Calculated properties

| compound | case | functional | remark | result |
|---|---|---|---|---|
| Co(0001) (clean surface) | surface Co atom (bonded to 9 Co, and to C and O of the adsorbate; level with the adsorbate-free surface's top heavy atom; one of 3 alike) beside the adsorbed product of the step CCTBA → CO* + C11H10Co2O5* (CCTBA dissociates at its Co-C bond), adsorbed at a surface density of 1.19 × 10¹⁴ per cm² | r2SCAN ΔSCF on r2SCAN+rVV10 geometries | its lab check passed, but had no case like this; its calibration, in a metal, may not carry over; the product may have lower forms; about the mean of a spin-split line | Co 2p3/2 core-level binding energy (CLBE, Fermi-level reference, aligned to one measured peak) 778.31 eV |
| pristine CoSi₂(111) terminated by a complete Si–Co–Si triple layer | surface Co atom (bonded to H and 7 Si, and to B of the adsorbate; 0.4 Å below the adsorbate-free surface's top heavy atom) beside intact adsorbed BH3, adsorbed at a surface density of 0.91 × 10¹⁴ per cm² | PBEsol ΔSCF on r2SCAN+rVV10 geometries | its lab check passed, but had no case like this; its calibration, in a metal, may not carry over | Co 2p3/2 core-level binding energy (CLBE, Fermi-level reference, aligned to one measured peak) 778.53 eV |
| clean (100) surface of germanium with p(2×2) ordering of buckled dimers | Co atom (bonded to 5 C and Co, and to Ge of the surface) of intact adsorbed dicobalt hexacarbonyl tert-butylacetylene, adsorbed at a surface density of 0.78 × 10¹⁴ per cm² | r2SCAN ΔSCF on r2SCAN+rVV10 geometries | its lab check passed, but had no case like this; partly dissociated, with a bond stretched by over 18%; its calibration, in a metal, may not carry over; less sure for a transition metal in a compound | Co 2p3/2 BE (vs. E_vac of the adsorbate-free surface, one-point calibration to experiment) 785.06 eV |
| Ir(111) (clean surface) | Co atom (in C10H9Co2O4; bonded to 3 C and Co, and to 2 Ir of the surface; one of 2 alike) of reacted dicobalt hexacarbonyl tert-butylacetylene (split into C10H9Co2O4 (on Ir), 2 × CO (on Ir) and H (on Ir)), adsorbed at a surface density of 0.63 × 10¹⁴ per cm² | RPBE ΔSCF on r2SCAN+rVV10 geometries | its lab check passed, but had no case like this; its calibration, in a metal, may not carry over; other products may be lower; less sure for a transition metal in a compound | Co 2p3/2 core-level binding energy (CLBE, Fermi-level reference, aligned to one measured peak) 778.72 eV |
| hydroxylated α-cristobalite SiO₂(101) (single silanols, 4.9 OH/nm²) | Co atom (in C8H17CoN2; bonded to 2 N, and to 2 O of the surface) of the adsorbed product of the step O-H* + Co(iPr-amd)2 → O-Co(iPr-amd)* + HiPr-amd (iPr-amd = N,N'-diisopropylacetamidinato), adsorbed at a surface density of 0.61 × 10¹⁴ per cm² | r2SCAN ΔSCF on r2SCAN+rVV10 geometries | its lab check passed, but had no case like this; its calibration, in a metal, may not carry over; the product may have lower forms; less sure, as electrons probably drifted into a level that the hole pulls down; about the mean of a spin-split line; functionals disagree widely; less sure for a transition metal in a compound | Co 2p3/2 BE (vs. E_vac of the adsorbate-free surface, one-point calibration to experiment) 786.08 eV |